Calculated properties

B4Ir9Mn3 (space group P-6m2, no. 187) by r2SCAN → net magnetic moment μ 0.00 μB per atom
CaOTe3Y2 (space group Imm2, no. 44) by r2SCAN+rVV10 → net magnetic moment μ 0.00 μB per atom
CoMn3 (space group P4/mmm, no. 123) by r2SCAN → net magnetic moment μ 1.18 μB per atom
NiPd2 (space group P-3m1, no. 164) by r2SCAN → net magnetic moment μ 0.00 μB per atom
Ca5O13V3 (space group P6_3/m, no. 176) by r2SCAN → net magnetic moment μ 0.00 μB per atom
Ge2S6Te (space group C2/c, no. 15) by r2SCAN+rVV10 → net magnetic moment μ 0.00 μB per atom
AlHfMn8Ti6 (space group Pm-3m, no. 221) by r2SCAN → net magnetic moment μ 0.79 μB per atom
Ir16Sc6Si7 (space group Fm-3m, no. 225) by r2SCAN → net magnetic moment μ 0.00 μB per atom
ordered In0.5Ga0.5Se (space group Pm, no. 6) by r2SCAN+rVV10 → net magnetic moment μ 0.00 μB per atom
Mo3GaC2 (space group P-6m2) by r2SCAN → net magnetic moment μ 0.00 μB per atom
MgP2Sn (space group I-42d, no. 122) by r2SCAN → net magnetic moment μ 0.00 μB per atom
orthorhombic plumbous oxide by r2SCAN+rVV10 → net magnetic moment μ 0.00 μB per atom
Mg2MoO5 (space group C2/m) by r2SCAN → net magnetic moment μ 0.00 μB per atom
C4Co (space group Pmmm, no. 47) by r2SCAN+rVV10 → net magnetic moment μ 0.00 μB per atom
HfN3SnY (space group P1, no. 1) by r2SCAN+rVV10 → net magnetic moment μ 0.00 μB per atom
B2In3Ti4 (space group Pm, no. 6) by r2SCAN (remark: the magnetic order is undecided) → net magnetic moment μ 0.04 μB per atom
ZrTaN3 (space group C2221) by r2SCAN → net magnetic moment μ 0.00 μB per atom
La2PuTh2 (space group R-3m, no. 166) by r2SCAN → net magnetic moment μ 1.34 μB per atom
Ba2HfOS3 (space group P4/nmm, no. 129) by r2SCAN → net magnetic moment μ 0.00 μB per atom
Tc2O3 (space group R-3c) by r2SCAN (remark: the magnetic order is undecided) → net magnetic moment μ 0.00 μB per atom
NbRb2Se4Ti (space group P3m1, no. 156) by r2SCAN+rVV10 (remark: the magnetic order is undecided) → net magnetic moment μ 0.12 μB per atom
LaMo2O6 (space group P21) by r2SCAN+U → net magnetic moment μ 0.00 μB per atom
FeO3Rh (space group R3c, no. 161) by r2SCAN+U → net magnetic moment μ 0.00 μB per atom
BBiNi (space group P4/nmm, no. 129) by r2SCAN+rVV10 → net magnetic moment μ 0.00 μB per atom